First-principles data

compound  space group  case  theory  remark  result
Mg6CdZnO8  P4/mmm  -  DFT (r2SCAN)  -  ρ_calc 4.69 g/cm^3; E_compound − E_competing phases 79 meV/atom; cohesive energy of the solid 4.73 eV per atom
hexagonal AlN(11-20) with a monoclinic TaSb2(20-1) overlayer  -  -  r2SCAN+rVV10 with HSE06 band edges  this method failed a lab check: a barrier's change between two metals on one substrate  Φ_Bn 2.80 eV; Φ_Bp 2.84 eV
BaAcFe2O5  P4/mmm  -  DFT (r2SCAN)  -  magnetic moment per atom 0.00 μB/atom
Im-3m Fe(100) on F-43m GaN(100)  -  -  r2SCAN+rVV10  this method failed a lab check: work of separation  work of separation (WoS) 4.27 J m⁻²
CrB-type YSi  -  (111) surface  DFT (r2SCAN)  -  workfunction 3.61 eV
trigonal Ti6O(10-10)/rhombohedral GaF3(01-12) interface  -  -  r2SCAN+rVV10  -  minimum distance across the interface d_min 1.96 Å; interfacial dipole shift -2.92 eV
trigonal MgO2H2(0001)/cubic HfO2(111)  -  -  r2SCAN+rVV10 with HSE06 band edges  -  valence-band edge of the film above that of the substrate 1.76 eV; conduction-band edge of the film above that of the substrate 2.87 eV
P63/mmc Cr2AlC(0001) on Fm-3m CaS(100)  -  -  r2SCAN+rVV10  this method failed a lab check: work of separation  work of separation (WoS) 1.56 J m⁻²
cubic TiRu(100)/cubic CaO(100) interface  -  -  r2SCAN+rVV10  this method failed a lab check: work of separation  work of separation (WoS) 1.29 J m⁻²
Rh(001)–KBr(110) interface  -  -  r2SCAN+rVV10  -  vertical distance across the interface 2.50 Å
Mg on an a-SiO2 substrate  -  -  DFT (r2SCAN)  a learned potential made the glass  EWF 3.36 eV; metal work function after separation from the dielectric 3.58 eV
tetragonal InPS4(100)/tetragonal MgF2(100), lattice match 2  -  -  r2SCAN+rVV10 with HSE06 band edges  -  valence-band edge of the film above that of the substrate 3.69 eV; conduction-band edge of the film above that of the substrate -2.47 eV